According to PBEsol, the (11-20) face of molybdenum nitride (MoN) in P6_3/mmc (4.3 Å film) has a DOS within ~0.2 eV of EF of 0.464 states/eV per atom.

According to PBE+D3(BJ), the Li-Mg-Sn compound LiMg2Sn in Cm has a DOS within ~0.2 eV of EF of 0.329 states/eV per atom and a mean Fermi speed of 9.002 10⁵ m/s.

At the PBE+rVV10L level, the Ti-In compound TiIn in P4/mmm shows a DOS within ~0.2 eV of EF of 0.793 states/eV per atom and a mean Fermi speed of 3.692 10⁵ m/s.

At the PBE level, the (101) surface of PtSi4 in P4/nbm (7.3 Å film) shows a DOS within ~0.2 eV of EF of 0.314 states/eV per atom.

According to r2SCAN, the (0 1 0) face of Mg-Al compound MgAl2 in Cmmm (6.3 Å film) has a DOS within ~0.2 eV of EF of 0.636 states/eV per atom.

According to PBE, the (1 1 0) face of rock-salt InN (6.6 Å film) has a DOS within ~0.2 eV of EF of 0.201 states/eV per atom.

According to PBE, the (100) surface of Ti4CN in Cmmm (3.5 Å film) has a DOS within ~0.2 eV of EF of 1.040 states/eV per atom.

According to r2SCAN, the (100) surface of LaRu2As2 in I4/mmm (6.3 Å film) has a DOS within ~0.2 eV of EF of 0.838 states/eV per atom.

According to PBE, In2PSb in R3m has a DOS within ~0.2 eV of EF of 0.054 states/eV per atom.

At the PBE level, the (11-20) face of tantalum niobium nitride (TaNbN2) in P-6m2 (8.9 Å film) shows a DOS within ~0.2 eV of EF of 0.358 states/eV per atom.

According to PBE, the (0 1 0) face of CN3Nb2V2 in Cm (6.1 Å film) has a DOS within ~0.2 eV of EF of 0.567 states/eV per atom.

At the r2SCAN level, the (11-20) face of Co-Ag compound CoAg in P-6m2 (8.0 Å film) shows a DOS within ~0.2 eV of EF of 0.675 states/eV per atom, a spin polarization around the Fermi energy of -46.75 % and a largest local spin magnetic moment μ_spin of 1.998 μB.

According to LDA, 2H-NbS2 has a DOS within ~0.2 eV of EF of 0.870 states/eV per atom.

According to PBE, the (100) surface of WMoN in I-4m2 (6.3 Å film) has a DOS within ~0.2 eV of EF of 0.607 states/eV per atom.

According to LDA, the (100) surface of FeB-type TiSi in Pnma (9.8 Å film) has a DOS within ~0.2 eV of EF of 0.611 states/eV per atom.

According to PBEsol, the (1 0 0) face of Ta-W compound TaW in Cmmm (11.2 Å film) has a DOS within ~0.2 eV of EF of 1.095 states/eV per atom.